Relaxed structures from a DFT study of the aqueous cleavage of the Si-O bond of Si(OSiH3)3-OH (a cluster model of SiO2) by OH⁻ with N(CH3)4⁺; 3 further explicit waters, its parts already together

They can include metastable forms and fragments. Learned potentials proposed many of the starting structures.

The reactants' complex (4 C, 29 H, 1 N, 8 O and 4 Si atoms, singlet), relaxed in B3LYP-D4 in a continuum of water:
46
pbc="F F F"
Si 1.989 -2.182 -1.73
O 1.508 -1.257 -0.463
Si 0.75 -1.23 0.993
O 1.278 -2.565 1.795
Si 1.275 -3.421 3.195
O -0.852 -1.457 0.704
Si -2.084 -2.531 0.572
O 1.017 0.129 1.756
O -0.95 1.73 2.504
C 0.228 1.581 -2.144
N -1.237 1.273 -2.227
C -1.424 -0.165 -2.606
C -1.874 2.149 -3.262
C -1.877 1.524 -0.894
O 2.124 0.097 4.18
O 2.507 2.023 0.67
O 0.397 3.818 1.174
H 0.888 -3.077 -2.166
H 3.162 -3.006 -1.348
H 2.36 -1.28 -2.844
H 1.017 -4.846 2.877
H 2.597 -3.303 3.857
H 0.219 -2.925 4.112
H -1.953 -3.592 1.602
H -2.078 -3.158 -0.773
H -3.36 -1.803 0.766
H -0.887 1.798 3.468
H -0.229 1.082 2.242
H 0.347 2.632 -1.86
H 0.68 0.927 -1.391
H 0.677 1.394 -3.127
H -0.956 -0.787 -1.836
H -0.947 -0.336 -3.578
H -2.499 -0.375 -2.662
H -1.729 3.196 -2.969
H -2.943 1.911 -3.31
H -1.395 1.952 -4.228
H -1.407 0.868 -0.155
H -1.724 2.575 -0.628
H -2.947 1.298 -0.976
H 3.005 -0.29 4.074
H 1.731 0.088 3.262
H 1.185 3.283 0.929
H 2.604 1.818 -0.271
H -0.155 3.174 1.672
H 1.966 1.265 1.045

The products' complex (4 C, 29 H, 1 N, 8 O and 4 Si atoms, singlet), relaxed in B3LYP-D4 in a continuum of water:
46
pbc="F F F"
Si -2.492 -1.935 -1.668
O -0.976 -1.368 -1.39
Si 0.444 -1.664 -0.621
O 0.96 -3.15 -1.117
Si 0.84 -4.741 -0.719
O 0.056 -1.83 0.97
Si 0.6 -1.857 2.519
O 2.942 0.647 0.984
O 1.123 1.61 -2.381
C -2.238 0.805 1.534
N -1.713 2.027 0.844
C -2.058 1.965 -0.614
C -0.223 2.091 0.998
C -2.333 3.248 1.453
O 1.514 -0.537 -0.901
O 2.972 2.907 -0.697
O 3.806 -1.065 -2.168
H -3.252 -0.884 -2.382
H -3.17 -2.25 -0.386
H -2.437 -3.161 -2.501
H -0.564 -5.203 -0.854
H 1.285 -4.957 0.68
H 1.706 -5.511 -1.641
H 0.504 -0.506 3.119
H -0.252 -2.794 3.29
H 2.009 -2.318 2.571
H 3.783 0.169 1.027
H 1.492 1.402 -3.252
H -3.325 0.767 1.394
H -1.99 0.873 2.599
H -1.764 -0.077 1.091
H -1.67 2.867 -1.102
H -3.149 1.913 -0.711
H -1.592 1.071 -1.041
H 0.017 2.112 2.068
H 0.14 2.999 0.504
H 0.215 1.206 0.526
H -1.946 4.132 0.933
H -2.063 3.282 2.515
H -3.421 3.181 1.337
H 1.223 0.765 -1.85
H 2.397 0.15 0.305
H 2.339 2.548 -1.358
H 3.05 2.173 -0.047
H 4.265 -0.213 -2.163
H 2.945 -0.886 -1.698

An intermediate (4 C, 29 H, 1 N, 8 O and 4 Si atoms, singlet), relaxed in B3LYP-D4 in a continuum of water:
46
pbc="F F F"
Si -2.829 1.542 1.096
O -1.55 0.887 1.852
Si 0.14 0.62 1.505
O 1.883 0.402 1.151
Si 2.838 -0.914 1.296
O -0.052 -1.049 1.572
Si -1.352 -1.965 1.989
O 0.53 1.435 2.941
O -0.375 3.988 3.238
C 0.039 -2.864 -1.511
N -0.181 -1.824 -2.567
C 1.056 -0.99 -2.708
C -0.486 -2.493 -3.873
C -1.333 -0.95 -2.173
O -0.03 1.46 0.042
O 3.007 2.946 0.828
O 0.425 4.218 0.565
H -4.028 1.34 1.953
H -2.674 3.006 0.874
H -3.109 0.913 -0.223
H 2.766 -1.529 2.649
H 2.543 -1.967 0.292
H 4.242 -0.47 1.077
H -0.905 -3.38 1.916
H -2.492 -1.799 1.055
H -1.809 -1.695 3.375
H 1.485 1.485 3.088
H -1.339 3.986 3.339
H -0.876 -3.459 -1.41
H 0.878 -3.499 -1.817
H 0.273 -2.354 -0.571
H 0.877 -0.229 -3.477
H 1.885 -1.644 -3.001
H 1.267 -0.516 -1.743
H 0.363 -3.132 -4.144
H -1.394 -3.096 -3.751
H -0.64 -1.719 -4.634
H -2.223 -1.579 -2.053
H -1.492 -0.206 -2.963
H -1.085 -0.452 -1.231
H 0.765 1.403 -0.506
H 0.116 4.274 1.497
H -0.119 3.032 3.195
H 2.673 2.027 0.934
H 2.19 3.483 0.749
H 0.13 3.325 0.288
